| crystal | case | functional | remark | quadrupole coupling C_Q of ¹¹⁵In [MHz] |
|---|---|---|---|---|
| a-InGaZnO4 cooled at a rate of 270 × 10¹² K/s | In atom (bonded to 6 O; 3.92 Å from the defect) at interstitial H (charge -1; as a hydroxyl; nearest metals Zn at 2.2 Å, Zn at 2.3 Å, In at 2.5 Å, In at 2.6 Å and In at 2.7 Å) | LAK on r2SCAN geometries | such values missed their lab check, which had only other elements; a learned potential made the glass; metals trap two of the electrons, and in HSE06 such forms are almost never as stable as charge +1; includes a lasting rearrangement of the glass | -173 |